Relaxed structures from a DFT study of an adatom of O on free-standing monolayer 1T-ZrS2

They can include metastable forms and reference structures, such as a clean host or a free molecule. Learned potentials proposed many of the starting structures, and made any amorphous part.

A slab (OS72Zr36, charge -1, net moment 1 μB), relaxed in HSE06:
109
Lattice="22.0655 0 0 -11.0328 19.1093 0 0 0 19" pbc="T T F"
S 9.195 1.066 7.606
S 12.88 1.059 7.612
S 7.327 4.24 7.644
S 11.024 4.249 7.607
S 14.717 4.242 7.619
S -1.825 7.415 7.639
S 5.5 7.425 7.645
S 9.182 7.438 7.624
S 12.865 7.438 7.607
S 16.555 7.425 7.612
S -3.669 10.607 7.596
S 0.01 10.605 7.611
S 3.683 10.613 7.633
S 7.353 10.634 7.646
S 11.024 10.644 7.645
S 14.707 10.613 7.606
S -5.515 13.807 7.604
S -1.828 13.795 7.589
S 1.854 13.798 7.612
S -7.36 16.989 7.634
S -3.682 16.982 7.604
S 0.012 16.983 7.596
S 3.699 16.982 7.639
S 5.519 1.068 7.661
S 16.568 1.053 7.673
S 0.013 4.218 7.731
S 3.634 4.213 7.716
S 18.404 4.234 7.672
S 1.836 7.412 7.659
S 5.532 13.813 7.66
S 12.868 13.795 7.661
S 9.202 13.855 7.717
S 7.386 16.988 7.732
S 1.733 1 7.92
S 20.312 1.012 7.896
S 11.033 17.109 7.921
Zr 11.028 0.001 9.032
Zr 9.18 3.182 9.044
Zr 12.863 3.186 9.036
Zr 11.026 6.374 9.038
Zr 14.705 6.377 9.037
Zr -5.52 9.558 9.032
Zr -1.839 9.552 9.046
Zr 12.867 9.568 9.045
Zr -7.348 12.748 9.047
Zr -3.676 12.739 9.022
Zr 0.004 12.737 9.033
Zr -1.838 15.922 9.022
Zr 1.841 15.925 9.047
Zr -3.681 19.098 9.046
Zr 14.711 0 9.072
Zr 5.493 3.159 9.127
Zr 16.543 3.188 9.086
Zr -3.677 6.369 9.071
Zr -0.006 6.361 9.114
Zr 3.675 6.36 9.105
Zr 7.349 6.36 9.064
Zr 1.842 9.549 9.063
Zr 5.523 9.551 9.074
Zr 9.201 9.566 9.065
Zr 3.684 12.74 9.063
Zr 7.361 12.746 9.106
Zr 11.043 12.774 9.128
Zr -9.154 15.906 9.123
Zr -5.522 15.927 9.064
Zr 5.521 15.935 9.115
Zr -7.32 19.083 9.123
Zr 18.397 0.012 9.163
Zr 1.835 3.172 9.232
Zr 20.222 3.173 9.161
Zr 9.202 15.934 9.233
Zr -10.982 19.08 9.62
S 7.382 2.107 10.506
S 11.032 2.12 10.472
S 14.682 2.132 10.497
S 5.529 5.322 10.527
S 9.201 5.305 10.485
S 12.866 5.311 10.47
S 16.528 5.329 10.497
S -3.682 8.512 10.482
S -0.006 8.522 10.505
S 3.676 8.508 10.512
S 7.357 8.491 10.498
S 11.039 8.488 10.485
S 14.713 8.495 10.473
S -5.492 11.67 10.467
S -1.836 11.684 10.466
S 1.831 11.682 10.485
S 5.503 11.671 10.513
S 9.188 11.66 10.528
S 12.9 11.663 10.507
S -7.289 14.809 10.534
S -3.653 14.849 10.467
S -0.004 14.857 10.466
S 3.649 14.853 10.506
S -5.437 18.017 10.534
S -1.82 18.031 10.467
S 1.819 18.043 10.482
S 3.717 2.12 10.61
S 18.33 2.157 10.579
S -1.866 5.367 10.551
S 1.843 5.366 10.581
S 7.308 14.831 10.582
S 11.056 14.83 10.611
S 5.451 18.042 10.552
S -0.043 2.315 10.718
S 9.007 17.989 10.718
S -8.867 17.858 10.791
O -10.183 18.617 11.411

A slab (OS72Zr36, charge -2), relaxed in HSE06:
109
Lattice="22.0655 0 0 -11.0328 19.1093 0 0 0 19" pbc="T T F"
S -7.323 16.968 7.548
S 5.515 1.047 7.634
S 9.203 1.059 7.578
S 12.884 1.053 7.598
S 7.32 4.236 7.613
S 11.026 4.245 7.576
S 14.723 4.239 7.6
S -1.822 7.418 7.638
S 5.49 7.426 7.631
S 9.178 7.441 7.593
S 12.87 7.438 7.575
S 16.563 7.425 7.597
S -3.661 10.614 7.594
S 0.011 10.608 7.618
S 3.68 10.615 7.632
S 7.347 10.642 7.631
S 14.717 10.61 7.578
S 11.025 10.653 7.613
S -5.5 13.822 7.602
S -1.825 13.794 7.598
S 1.852 13.796 7.618
S 12.884 13.81 7.634
S -3.687 16.962 7.602
S 0.01 16.973 7.594
S 3.698 16.979 7.639
S 16.571 1.051 7.668
S 0.013 4.22 7.732
S 3.622 4.21 7.705
S 18.408 4.233 7.667
S 1.836 7.413 7.66
S 5.531 13.814 7.66
S 9.198 13.868 7.704
S 7.385 16.989 7.732
S 1.725 0.999 7.926
S 20.318 1.009 7.9
S 11.031 17.116 7.925
Zr 11.011 -0.002 9.018
Zr 9.163 3.17 9.008
Zr 12.856 3.185 9.01
Zr 7.344 6.345 9.037
Zr 11.021 6.377 8.999
Zr 14.703 6.383 9.01
Zr -5.526 9.575 9.018
Zr 9.21 9.577 9.037
Zr 12.869 9.589 9.007
Zr -0.001 12.741 9.047
Zr -7.353 12.788 9.009
Zr -3.69 12.755 9.031
Zr -1.858 15.927 9.031
Zr -3.718 19.084 9.009
Zr 14.708 -0.002 9.064
Zr 5.468 3.112 9.098
Zr 16.544 3.188 9.076
Zr 3.679 6.347 9.106
Zr -3.677 6.373 9.064
Zr -0.001 6.352 9.115
Zr 1.842 9.546 9.067
Zr 5.53 9.547 9.067
Zr -1.842 9.556 9.051
Zr 3.687 12.741 9.067
Zr 7.376 12.75 9.106
Zr 11.073 12.818 9.098
Zr 1.836 15.927 9.051
Zr 5.531 15.934 9.115
Zr -9.089 15.985 9.14
Zr -5.567 15.954 9.1
Zr -7.355 18.988 9.139
Zr 18.405 0.007 9.159
Zr 1.846 3.145 9.24
Zr 20.23 3.167 9.159
Zr 9.232 15.938 9.239
Zr -10.962 19.069 9.656
S 11.027 2.126 10.449
S 12.862 5.314 10.44
S 14.705 8.497 10.448
S 7.381 2.108 10.478
S 14.676 2.137 10.483
S 5.537 5.311 10.503
S 9.204 5.303 10.451
S 16.521 5.332 10.483
S -1.869 5.367 10.549
S -3.688 8.51 10.476
S -0.005 8.521 10.508
S 3.683 8.506 10.509
S 7.367 8.486 10.473
S 11.042 8.488 10.451
S -5.497 11.666 10.456
S -1.836 11.682 10.474
S 1.836 11.68 10.492
S 5.509 11.667 10.509
S 9.203 11.659 10.503
S 12.898 11.664 10.477
S -3.655 14.85 10.485
S -0.002 14.859 10.474
S 3.651 14.854 10.508
S -1.819 18.037 10.456
S 1.819 18.048 10.477
S 5.45 18.045 10.549
S 3.722 2.119 10.609
S 18.327 2.159 10.576
S 1.845 5.368 10.581
S -7.288 14.772 10.557
S 7.307 14.827 10.581
S 11.058 14.827 10.609
S -5.404 18.035 10.557
S -0.043 2.323 10.727
S 9 17.985 10.727
S -8.873 17.862 10.756
O -10.184 18.62 11.452

A slab (OS72Zr36, charge -1, net moment 1 μB), relaxed in rev-vdW-DF2:
109
Lattice="21.9866 0 0 -10.9933 19.041 0 0 0 19" pbc="T T F"
S 9.168 1.072 7.64
S 12.836 1.06 7.639
S 16.494 7.395 7.639
S -3.66 10.563 7.614
S 0.01 10.566 7.628
S 14.649 10.565 7.64
S -5.508 13.746 7.617
S -1.823 13.747 7.597
S 1.848 13.749 7.628
S -3.665 16.937 7.617
S 0.016 16.929 7.614
S 16.508 1.049 7.692
S 5.521 1.1 7.669
S 0.018 4.204 7.742
S 3.642 4.204 7.744
S 7.312 4.232 7.689
S 10.99 4.237 7.652
S 14.667 4.226 7.651
S 18.338 4.22 7.691
S -1.819 7.384 7.658
S 1.831 7.388 7.677
S 5.496 7.398 7.682
S 9.157 7.407 7.673
S 12.819 7.405 7.652
S 3.673 10.573 7.656
S 7.335 10.583 7.683
S 10.984 10.592 7.69
S 12.802 13.709 7.669
S 5.511 13.761 7.678
S 9.173 13.785 7.745
S -7.363 16.945 7.694
S 3.689 16.924 7.659
S 7.362 16.923 7.743
S 1.735 1.001 7.911
S 20.239 1.009 7.897
S 10.994 17.038 7.912
Zr -3.661 12.695 9.05
Zr -1.831 15.863 9.049
Zr 11.007 0.003 9.08
Zr 14.663 0.001 9.118
Zr 3.752 0.065 9.091
Zr 9.169 3.178 9.117
Zr 12.824 3.174 9.098
Zr 16.482 3.178 9.133
Zr -3.663 6.342 9.117
Zr 10.997 6.345 9.122
Zr 14.656 6.348 9.098
Zr 3.657 6.352 9.137
Zr 7.336 6.355 9.138
Zr -1.836 9.524 9.084
Zr 1.83 9.521 9.105
Zr 5.492 9.523 9.126
Zr 9.159 9.512 9.139
Zr 12.826 9.511 9.118
Zr 16.494 9.507 9.08
Zr -7.307 12.663 9.107
Zr 0.002 12.692 9.067
Zr 3.663 12.696 9.106
Zr 7.32 12.698 9.138
Zr 12.812 15.759 9.091
Zr -5.495 15.866 9.082
Zr 1.827 15.869 9.085
Zr -3.627 19.036 9.106
Zr 18.327 0.014 9.195
Zr 5.515 3.206 9.199
Zr 20.146 3.164 9.194
Zr -0.014 6.351 9.153
Zr 10.973 12.663 9.2
Zr 5.487 15.879 9.153
Zr 1.82 3.187 9.26
Zr 9.142 15.871 9.261
Zr -10.946 19.014 9.609
S -3.669 8.485 10.55
S -5.473 11.636 10.538
S -1.837 11.648 10.522
S 1.815 11.646 10.548
S -3.651 14.802 10.515
S -0.013 14.808 10.522
S -1.821 17.963 10.537
S 3.7 2.092 10.649
S 7.357 2.102 10.587
S 10.998 2.108 10.556
S 14.636 2.12 10.571
S 18.273 2.144 10.636
S -1.857 5.345 10.612
S 1.834 5.344 10.639
S 5.497 5.314 10.617
S 9.166 5.289 10.582
S 12.827 5.288 10.562
S 16.475 5.306 10.571
S -0.011 8.492 10.567
S 3.653 8.481 10.58
S 7.319 8.468 10.593
S 10.995 8.459 10.583
S 14.667 8.462 10.557
S 5.475 11.637 10.581
S 9.14 11.623 10.618
S 12.852 11.618 10.588
S -7.288 14.777 10.558
S 3.633 14.804 10.568
S 7.282 14.781 10.64
S 11.032 14.79 10.65
S -5.448 17.964 10.558
S 1.81 17.976 10.55
S 5.435 17.976 10.613
S -0.041 2.299 10.759
S -8.774 17.759 10.843
S 8.982 17.927 10.759
O -10.133 18.542 11.403
